* SnSiGe2 in R3m, In substituting for Si, 1 in 7: GGA-PBE unit-cell parameter a 4.192 Å, c lattice constant 20.71 Å, mean dopant-site bond length (CN = 4) 2.662 Å, ΔV_atom/V_atom 1.658 %
* Bi2MnTe4, two-dimensional (2D) nanosheet: GGA-PBEsol unit-cell parameter a 4.251 Å, thickness d from the bottommost to the topmost atom 10.76 Å